First-principles data

| Formula | Space group | Case | Theory | Remark | Result |
|---|---|---|---|---|---|
| single Mg impurity in OSG (SiCOH) with a CH3/Si ratio of 1 | - | net charge +2, mean of the cells | r²SCAN | not checked against measurements; the glass is a bond-switching model | E_m (10 Å, from lowest-energy site) 2.15 eV |
| bcc Sr | - | r2SCAN-relaxed structure | HSE06 + Boltzmann transport with a constant mean free path | the same calculation in r2SCAN missed its lab check | ordinary R_H at 295 K (low-field limit, negative if electron-like) -0.989 ×10⁻¹⁰ m³/C |
| the gas-phase reaction Ge(OMe)4 → GeH(OMe)3 + HCHO | - | - | transition-state theory on ωB97M-V//PBE0-D3(BJ) | not checked against measurements | log10 of the HPL rate constant k∞ in s⁻¹ at 200 °C -16.8; log10 of the HPL rate constant k∞ in s⁻¹ at 300 °C -11.5; log10 of the HPL rate constant k∞ in s⁻¹ at 400 °C -7.7 |
| wurtzite AlN with Ca on 16.7% of the cation sites and Hf on 16.7% of the cation sites | - | (0001) film at +3% biaxial strain, one quasi-random Al32Ca8Hf8N48 cell | LDA | not checked against measurements | stiffened longitudinal acoustic velocity along c 6.84 km s⁻¹ |
| amorphous In-Ga-Zn oxide (In:Ga:Zn = 2:2:1) | - | O atom (bonded to 1 In and 2 Ga at 1.85 to 2.28 Å), defect-free, quenched sample 7 | r2SCAN with semicore states | such values missed their lab check; a learned potential made the glass | ¹⁷O QCC (C_Q) 5.98 MHz |
| fcc Al(111) under a thin melt-quenched Ru layer | - | layer of 29 atoms per nm², mean of 2 samples, 111 Å² surface cell | r²SCAN | a learned potential made the layer | mean length of the Al–Ru bonds joining the added atoms to the substrate 2.63 Å |
| solid Ru(cod)(C7H5F3) (C7H5F3 has SMILES FC(F)(F)c1ccccc1) | - | molecular solid, space group P212121, 4 formula units in the primitive cell | rev-vdW-DF2 | - | dens. 1.848 g/cm³; shortest of the three unit-cell edge lengths 8.174 Å; second-longest unit-cell edge 11.006 Å; longest lattice parameter 14.196 Å |
| a-HfO2 with an OH site density of 6.7 sites/nm² | - | trimethoxy(phenyl)silane adsorbed, supercell area of 1.19 nm² | r2SCAN+rVV10 | includes a surface proton's move; one patch of a glass that a learned potential made | shortest Si–O distance between the molecule and the surface (Si in the molecule, O in the surface) 1.68 Å; shortest O–Hf distance between the molecule and the surface (O in the molecule, Hf in the surface) 2.15 Å; shortest O–H distance between the molecule and the surface (O in the molecule, H in the surface) 1.65 Å; maximum Si-O bond strain in the molecule on adsorption 17 %; Q_Bader(adsorbate) 0.08 e |
| Mg1 P4 Rh6 | #187 | r2SCAN-relaxed structure | LAK | - | resistivity–mean free path product for transport along a, constant-λ approximation 25.0 ×10⁻¹⁶ Ω m²; ρλ along the c axis at constant λ 24.2 ×10⁻¹⁶ Ω m²; ρ_0λ from the directionally averaged conductivity in the constant-mean-free-path approximation 24.7 ×10⁻¹⁶ Ω m² |
| InGaZnO4 (amorphous, low density, 5.24 g/cm³) | - | In atom (with a share of the trapped electrons; neighbours O at 2.11, 2.15, 2.29 and 2.42 Å; nearest metal Zn at 2.61 Å; 2.18 Å from the defect) at an O vacancy holding one H (charge -1; as H on metal; the missing O was bonded to 1 In, 1 Ga and 1 Zn; nearest metals Zn at 1.5 Å, Ga at 1.9 Å, In at 2.2 Å, Zn at 2.7 Å and In at 3.1 Å) | HSE06 ΔSCF on r2SCAN geometries | not checked against measurements; a learned potential made the glass; metals trap two of the electrons, and in HSE06 such forms are almost never as stable as charge +1; without the cell's charged background, about 0.2 eV higher per unit of positive charge | ΔBE(In 3d) relative to the In mean in the defect-free film -0.38 eV |
| amorphous SiOCN with 11% H (modelled as Si40O40N18C10H14) | - | one CH4 molecule, at one cell's lowest site, centred 2.6 Å from the nearest atom of the undisturbed glass, closest contact H to H 2.35 Å | rev-vdW-DF2 on r2SCAN+rVV10 geometries | not checked against measurements; the glass is a bond-switching model | solution energy E_sol (gas-phase reference, negative = bound) -0.37 eV |
| Ir(111) with 1.0 Cl per nm² on its terrace | - | etch step *Ir + *Cl → IrCl(g) (the Ir is an adatom, and takes Cl from the terrace), 1.02 nm² cell | rev-vdW-DF2//r2SCAN+rVV10 | not checked against measurements; its electronic state is in doubt; the saddle may be that of another motion | E_act 0.10 eV; reverse activation energy from the adsorbed products 0.52 eV |